S_Si at a triple Shockley stacking fault (3SSF) of type (5,3) on (0001) in CSi (P6<sub>3</sub>mc) (4H polytype, Zhdanov notation read towards the Si face, charge state 0) was studied in PBEsol on rescaled r²SCAN geometries (VASP) (remark: not checked against measurements; a lower structure may be missing), where its stacking-fault segregation energy (site closest to the fault plane, bulk k-site reference, negative if favorable) equals -0.151 eV.

Within rev-vdW-DF2, S in place of one Co atom 3.0 Å below the Co/Si-terminated CoSi(100) surface (S relaxes off the site) (remark: this method missed its lab check on pure metals) is found to have a segregation energy E<sub>seg</sub> with respect to the same type of site at a depth of 4.3 Å (negative if this site is favoured) of -0.84 eV.

Within RPBE on rescaled rev-vdW-DF2 geometries, C in place of one Si atom 2.1 Å below the Sc-terminated ScSi(010) surface (axes c < a < b) (remark: the same calculation in rev-vdW-DF2 missed its lab check on pure metals; reference state: run without spin, though it may be magnetic) is found to have a segregation energy E<sub>seg</sub> with respect to the same type of site at a depth of 5.4 Å (negative if this site is favoured) of 0.01 eV.

Within r²SCAN, Ru on Ag's site at the coherent twin boundary on (111) in Ag (Fm-3m) (remark: not checked against measurements) is found to have an E<sub>seg</sub> at the site nearest the fault plane, negative for binding of 0.101 eV and an E<sub>seg</sub> at the most stable site near the fault, negative for binding of 0.013 eV.

Within r²SCAN (VASP), substitutional W on the Ru site at the (111) intrinsic stacking fault in Ru (Fm-3m) (remark: not checked against measurements) is found to have an E<sub>seg</sub> at the site nearest the fault plane, negative for binding of 0.033 eV and an E<sub>seg</sub> at the most stable site near the fault, negative for binding of -0.011 eV.

Within PBEsol on r²SCAN geometries, Cu-site Pb at the energy barrier top for 1/2[1-10] shear on (110) in Cu (Fm-3m) (remark: not checked against measurements) is found to have an E<sub>seg</sub> at the site nearest the fault plane, negative for binding of -0.356 eV.

Cr_Sc at the (111) CTB in Al<sub>3</sub>Sc (Pm-3m) was studied in RPBE on r²SCAN geometries (remark: not checked against measurements; the reference site may not be converged), where its E<sub>seg</sub> at the site nearest the fault plane, negative for binding equals -0.016 eV and its E<sub>seg</sub> at the most stable site near the fault, negative for binding equals -0.079 eV.

Within PBEsol on r²SCAN geometries, Mg_Mo at the (112) CTB in Mo (Im-3m) (remark: not checked against measurements) is found to have an E<sub>seg</sub> at the site nearest the fault plane, negative for binding of 0.045 eV and an E<sub>seg</sub> at the most stable site near the fault, negative for binding of 0.013 eV.

Within r²SCAN, Mn solute atom at an Al lattice site near the I1 SF on (0001) of AlN (P6<sub>3</sub>mc) (defect charge of -1) (remark: not checked against measurements) is found to have a dopant segregation energy at the site closest to the fault plane, taken from the side of the polar fault with the lower dopant energy, negative values meaning segregation is favored of 0.108 eV and a minimum segregation energy over sites near the planar fault, for the side of the polar fault on which the defect has the lower energy, negative if bound to the fault of -0.046 eV.

Within RPBE on rescaled rev-vdW-DF2 geometries, S in place of one Si atom in the top plane of the Si-terminated IrSi(011) surface (axes b < a < c) (remark: the same calculation in rev-vdW-DF2 missed its lab check on pure metals; reference state: a whole plane shifted sideways, so it may depend on the slab's size) is found to have a segregation energy E<sub>seg</sub> with respect to the same type of site at a depth of 4.5 Å (negative if this site is favoured) of -1.63 eV.

B_Si at the (111) CTB in Si (Fd-3m) (defect charge of -1) was studied in r²SCAN (VASP) (remark: not checked against measurements), where its E<sub>seg</sub> at the site nearest the fault plane, negative for binding equals 0.053 eV and its E<sub>seg</sub> at the most stable site near the fault, negative for binding equals -0.002 eV.

Ir-site S at the energy barrier top for 1/6[11-2] shear on (111) in Ir (Fm-3m) was studied in RPBE on r²SCAN geometries (remark: not checked against measurements; a lower structure may be missing), where its E<sub>seg</sub> at the site nearest the fault plane, negative for binding equals -0.528 eV.

Substitutional Ga on the Al site at the (111) intrinsic stacking fault in Al (Fm-3m) was studied in RPBE on rescaled r²SCAN geometries (VASP) (remark: not checked against measurements), where its E<sub>seg</sub> at the site nearest the fault plane, negative for binding equals -0.033 eV.

Bi on As's site at the coherent twin boundary on (111) in BAs (F-43m) (a rotation twin, charge 0) was studied in r²SCAN (VASP) (remark: not checked against measurements), where its E<sub>seg</sub> at the site nearest the fault plane, negative for binding equals -0.104 eV and its change in the fault energy per 1% of sites (of the As sites, estimated for a dilute random solution) equals -0.4 mJ/m².

Interstitial helium at a coherent (111) twin boundary in Ge (Fd-3m) (defect charge of 0) was studied in HSE06 on r²SCAN geometries (VASP) (remark: not checked against measurements), where its E<sub>seg</sub> at the most favorable fault site, negative for attraction to the fault equals -0.274 eV.

Within r²SCAN, Rh-site Cu at the energy barrier top for 1/6[11-2] shear on (111) in Rh (Fm-3m) (remark: not checked against measurements) is found to have an E<sub>seg</sub> at the site nearest the fault plane, negative for binding of -0.115 eV and a Δγ per 1% of sites (dilute random solution estimate) of -5.2 mJ/m².

Within HSE06 on r²SCAN geometries, interstitial copper at a coherent (111) twin boundary in GaSb (F-43m) (rotation twin, q = +1) (remark: not checked against measurements) is found to have a minimum segregation energy over sites in the planar fault, for the side of the polar fault on which the defect has the lower energy, negative if bound to the fault of -0.030 eV.

Bi on As's site at the intrinsic stacking fault on (111) in InAs (F-43m) (charge 0) was studied in PBEsol on rescaled r²SCAN geometries (VASP) (remark: not checked against measurements), where its E<sub>seg</sub> at the site nearest the fault plane, negative for binding equals -0.007 eV.

Within PBEsol on r²SCAN geometries, Rh_W at the (112) CTB in W (Im-3m) (remark: not checked against measurements) is found to have an E<sub>seg</sub> at the site nearest the fault plane, negative for binding of -0.550 eV and an E<sub>seg</sub> at the most stable site near the fault, negative for binding of -0.721 eV.

Within r²SCAN, As on Al's site at the intrinsic stacking fault on (111) in AlAs (F-43m) (charge 0) (remark: not checked against measurements) is found to have an E<sub>seg</sub> at the site nearest the fault plane, negative for binding of -0.143 eV and a Δγ per 1% of sites (dilute random solution estimate) of -2.6 mJ/m².

Within HSE06 on r²SCAN geometries, interstitial H at the I2 stacking fault on (0001) in ZnO (P63mc) (charge +1) (remark: not checked against measurements) is found to have a minimum segregation energy over sites in the planar fault, for the side of the polar fault on which the defect has the lower energy, negative if bound to the fault of -0.005 eV and a minimum segregation energy over sites near the planar fault, for the side of the polar fault on which the defect has the lower energy, negative if bound to the fault of -0.026 eV.

Nb replacing W at a stacking fault with (110) fault plane in Si<sub>2</sub>W (I4/mmm) (one half-crystal displaced by 1/4[1-11] relative to the other) was studied in PBEsol on r²SCAN geometries (remark: not checked against measurements), where its E<sub>seg</sub> at the site nearest the fault plane, negative for binding equals -0.095 eV and its E<sub>seg</sub> at the most stable site near the fault, negative for binding equals -0.131 eV.

Within PBEsol on rescaled r²SCAN geometries (VASP), Si on As's site at the intrinsic stacking fault on (111) in GaAs (F-43m) (charge -1) (remark: not checked against measurements; uncertain by about 0.005 eV from the potential step across the fault) is found to have a dopant segregation energy at the site closest to the fault plane, taken from the side of the polar fault with the lower dopant energy, negative values meaning segregation is favored of 0.025 eV and a minimum segregation energy over sites near the planar fault, for the side of the polar fault on which the defect has the lower energy, negative if bound to the fault of 0.008 eV.

Substitutional Be on the Ga site at the (111) intrinsic stacking fault in GaP (F-43m) (defect charge of -1) was studied in HSE06 on r²SCAN geometries (VASP) (remark: not checked against measurements; uncertain by about 0.005 eV from the potential step across the fault), where its dopant segregation energy at the site closest to the fault plane, taken from the side of the polar fault with the lower dopant energy, negative values meaning segregation is favored equals 0.039 eV and its minimum segregation energy over sites near the planar fault, for the side of the polar fault on which the defect has the lower energy, negative if bound to the fault equals 0.002 eV.